Simulation summary

- Ru2ZrGe in Fm-3m, (110) surface: r²SCAN+rVV10 E_vac − E_F 4.1 eV
- (0001)-oriented Co12 Sc8 Si3 Zn1 surface in P-3m1: r²SCAN specific surface energy 1.9 J/m²
- Zn4GeTe5 in P3m1: r²SCAN ion-clamped dielectric constant (r²SCAN) 11.17
- MgCd2As6O18 in R-3m: r²SCAN+rVV10 magnetic moment per atom 0.0 Bohr magnetons per atom